Within a mean-field microkinetic model on RPBE//rev-vdW-DF2 (worse than guessing on published processes), thermal ALD of Ni on Ni(111) using NiCp(NO) followed by CH3OH (doses: 10 Pa for 2 s then 100 Pa for 10 s, with 5 s purges) (remark: this model missed its lab check; the model has no sink for the precursor's carbon, so any that stays limits growth; no growth of Ni, with solid C favoured; that may be false, as this functional puts deposition too far uphill; the precursor alone deposits more if its residues can form a compound) is found to have a net Ni atom uptake per ALD cycle at 400 °C of 0.020 atoms/nm². Within a mean-field microkinetic model on rev-vdW-DF2 (worse than guessing on published processes), thermal ALD of NiSi on Ni/Si-terminated NiSi(010) (axes b < a < c) from Ni(CO)4, then SiH3CH3 (doses: 10 Pa for 2 s then 100 Pa for 10 s, with 5 s purges) (remark: this model missed its lab check; growth from the precursor alone may be false; the model has no sink for the precursor's carbon, so any that stays limits growth; saturation is unsure, as dense layers rebuild the surface; no growth of NiSi, with solid C favoured; that may be false, as this functional puts deposition too far uphill; not yet steady; a gap in growth may be false, as a full layer can jam in the model) is found to have a net Ni atom uptake per ALD cycle at 100 °C of 0.0076 atoms/nm² and a net Si atom uptake per ALD cycle at 100 °C of 0.015 atoms/nm². thermal ALD of Ni2Si on Ni-terminated δ-Ni2Si(100) (axes b < a < c) from Ni(PF3)4, then SiH2I2 (doses: 10 Pa for 2 s then 100 Pa for 10 s, with 5 s purges) was studied in a mean-field microkinetic model on optB88-vdW//rev-vdW-DF2 (worse than guessing on published processes) (remark: this model missed its lab check; growth from the precursor alone may be false; some by-products' volatility is assumed; saturation is unsure, as dense layers rebuild the surface; unlimited, CVD-like growth from an endless supply of gas, off the film's composition; not yet steady), where its net Ni atom uptake per ALD cycle at 400 °C equals 0.69 atoms/nm² and its net Si atom uptake per ALD cycle at 400 °C equals 1.4 atoms/nm².